crystal & space group & functional & remark & heat of formation [eV atom⁻¹] & measured \\
\hline
triclinic Al₃Ga₂InAs₃P₃ & P1 & WC & doubtful: it includes the strain energy of another functional's geometry & -0.39 & - \\
rhombohedral TaTiSi₂ & R3̄m & PBE & - & -0.27 & - \\
B1 zinc oxide & - & PBEsol & - & -1.38 & ZnO (wurtzite, P63mc): formation enthalpy -350.5 kJ/mol (298.15 K) \\
SnGeO4 & C2 & SevenNet-l3i5 (machine-learned potential) & - & -1.44 & - \\
monoclinic Ga₄In₂As₅P & Cm & SevenNet-l3i5 (machine-learned potential) & - & -0.31 & - \\
monoclinic Na₅Cl₃I₂ & C2/m & PBE & - & -1.63 & - \\
rhombohedral NbSiC₂ & R3m & r2SCAN & - & 0.02 & - \\
trigonal Si₃Ge & P3m1 & PBEsol & - & 0.02 & - \\
orthorhombic Mo₂AsP & Pmn2₁ & WC & doubtful: it includes the strain energy of another functional's geometry & -0.42 & - \\
triclinic Ge₂SnSiO₈ & P1̄ & MS2 & doubtful: it includes the strain energy of another functional's geometry & -2.03 & - \\
orthorhombic Zn₃MgO₄ & Amm2 & SCAN & - & -1.95 & - \\
triclinic Ga₂In₄As₃P₃ & P1 & PBEsol & doubtful: it relaxed to a cell whose proportions differ from the given one's by over 8% & -0.23 & - \\
rhombohedral MnNb & R3̄m & PET-OMat-S (machine-learned potential) & - & 0.29 & - \\
tetragonal SnMgP₂ & I4̄2d & MACE-MPA-0 (machine-learned potential) & - & -0.33 & - \\
monoclinic Nb₄P₄SeS₃ & C2 & PBE & doubtful: it includes the strain energy of another functional's geometry & -0.77 & - \\
monoclinic Sn₂Ni₃Cu₂ & C2/m & MACE-MPA-0 (machine-learned potential) & - & 0.08 & - \\